## monoclinic Ag3In3SnSb (Pm, no. 6), under biaxial strain of +1.2% in the (010) plane
PET-OMAD-S (machine-learned potential) results
volume per atom: 22.9 Å^3/atom

## SnS2, sheet, +1% uniaxial strain along a shortest lattice vector
r²SCAN+D3(BJ) results
remark: without LO-TO splitting
highest phonon wavenumber at q = 0 (without LO–TO splitting): 360 cm-1

## cubic ScRu (Pm-3m, no. 221), using the ScPt cell parameters
WC results
average DOS within approximately ±0.2 eV of the Fermi level: 1.091 states/eV per atom
Fermi velocity averaged over the Fermi surface: 4.527 10⁵ m/s

## tetragonal CaIn2Si2 (P4mm, no. 99), under biaxial strain of +1% in the (001) plane
DFT (PBEsol) results
out-of-plane strain normal to (001): -0.627 %

## cubic AuCo4GaS8 (F-43m, no. 216)
PET-OMat-S (machine-learned potential) results
polycrystalline P-wave velocity: 5.688 km/s
polycrystalline transverse sound velocity: 3.102 km/s
Debye temperature from elastic wave velocities: 406.1 K

## rhombohedral Pd5InSn (R3m, no. 160)
DFT (PBE) results
calculated electronic band gap: 0.00 eV

## monoclinic BaCoNiF6 (Cc, no. 9)
r2SCAN meta-GGA results
net magnetic moment μ: 0.11 μ_B/atom

## hexagonal TiSe (P63/mmc, no. 194), under biaxial strain of +2.4% in the (0001) plane
DFT (PBEsol) results
lowest Γ-point phonon frequency excluding acoustic modes (imaginary reported as negative): 170.4 cm-1

## Ga4TeSe3 (P2/m), +4.5% biaxial strain in the (001) plane, other dimensions held
r²SCAN+D3(BJ) results
elastic strain energy: 34.72 meV atom⁻¹
average in-plane normal stress (+ tensile, − compressive): 4.375 GPa

## trigonal Y2Bi2PCl (P3m1, no. 156)
PBE+D3(BJ) results
volume per atom: 28.0 Å^3/atom

## orthorhombic GaAlBSb3 (C2221, no. 20)
DFT (PBE) results
formation energy from the elements: 0.09 eV atom⁻¹

## orthorhombic Ta3N5 (Cmcm, no. 63), under biaxial strain of -0.8% in the (001) plane
DFT (PBE) results
harmonic average of the effective mass of holes over crystal directions: 0.547 mₑ
elastic strain energy: 2.671 meV atom⁻¹
average in-plane normal stress (+ tensile, − compressive): -3.982 GPa

## rhombohedral Ti4CrFe2Ir (R3m, no. 160)
SevenNet-0 (machine-learned potential) results
volume per atom: 13.7 Å^3/atom

## hexagonal NaSnP (P63mc, no. 186), +3% biaxial strain in (10-10), no Poisson relaxation
DFT (PBE) results
avg. NN distance r_NN: 2.758 Å
minimum distance from Na to its nearest neighbors: 2.993 Å
first-shell Na bond distance (max.): 3.014 Å

## tetragonal NbCo2Al (P4/mmm, no. 123)
DFT-LDA results
average DOS within approximately ±0.2 eV of the Fermi level: 0.752 states/eV per atom
Fermi velocity averaged over the Fermi surface: 3.747 10⁵ m/s

## rhombohedral YLuO3 (R-3c, no. 167)
r2SCAN meta-GGA results
electron effective mass: 0.49 mₑ

## MgZnGe2O6 (Cm)
MACE-MPA-0 (machine-learned potential) results
formation energy from the elements: -2.00 eV atom⁻¹

## monoclinic Ga4Al2SbPAs4 (C2, no. 5), under biaxial strain of -2% in the (001) plane
DFT (PBEsol) results
cell length a: 5.598 Å
b: 16.73 Å
c-axis lattice parameter: 5.820 Å
mass per unit volume: 4.783 g/cm³
avg. NN distance r_NN: 2.427 Å
minimum distance from Ga to its nearest neighbors: 2.382 Å

## orthorhombic ordered Ba0.5Sr0.5ZrO3 (Pmm2, no. 25), under biaxial strain of -0.75% in the (001) plane
r2SCAN meta-GGA results
remark: doubtful
first-shell O bond distance (max.): 2.138 Å

## orthorhombic PVO4 (Cmcm, no. 63), ISPIN = 1
LAK results
remark: doubtful
average DOS within approximately ±0.4 eV of the Fermi level: 0.540 states/eV per atom

## SnSiO4 (P2)
mBJ results
harmonic average of the effective mass of holes over crystal directions: 9.335 mₑ

## trigonal ordered Zn0.5Hg0.5Se0.5Te0.5 (P3m1, no. 156)
DFT (PBEsol) results
mass per unit volume: 6.912 g/cm³
avg. NN distance r_NN: 2.546 Å
cell length a: 4.309 Å
c-axis lattice parameter: 7.060 Å
mean Zn-site bond distance (CN = 4): 2.586 Å

## SnO, 2D form, uniaxially strained by -1.5% along a shortest lattice vector
HSE06@PBE results
E_vac − E_VBM: 6.12 eV

## Sc2ZnSn (P4/mmm)
DFT (PBEsol) results
formation energy from the elements: -0.50 eV atom⁻¹

## GeTa4C4Sn (P3m1), +3.38% shear strain between [11-20] and [1-100]
MS2 results
average DOS within approximately ±0.2 eV of the Fermi level: 0.300 states/eV per atom

## hexagonal KHgAs (P63/mmc, no. 194)
DFT (PBEsol) results
formation energy from the elements: -0.36 eV atom⁻¹

## monoclinic ordered Sn0.125Ge0.875 (Cm, no. 8), +2% biaxial strain in (001), no Poisson relaxation
CHGNet 0.3.0 (machine-learned potential) results
elastic strain energy: 5.472 meV atom⁻¹
average in-plane normal stress (+ tensile, − compressive): 1.683 GPa

## GeSi4C4Sn (P3m1)
DFT-LDA results
remark: doubtful: it includes the strain energy of another functional's geometry
formation energy from the elements: -0.01 eV atom⁻¹

## monoclinic La4NiO7 (C2/m, no. 12)
PBE+U results
cell length a: 13.46 Å
b: 4.043 Å
c-axis lattice parameter: 9.420 Å
lattice parameter β (conventional cell): 133.5 deg

## orthorhombic YIn2GaP4 (Pmm2, no. 25)
MACE-MPA-0 (machine-learned potential) results
lowest Γ-point phonon frequency excluding acoustic modes (imaginary reported as negative): -110.3 cm-1

## monoclinic ordered AlP0.75As0.25 (Cm, no. 8)
GFN1-xTB (tight binding) results
B_0: 70 GPa

## fluorite TiO2
MS2 results
formation energy from the elements: -3.01 eV atom⁻¹
experiment: TiO2 (TiO2 type): formation enthalpy = -945 kJ/mol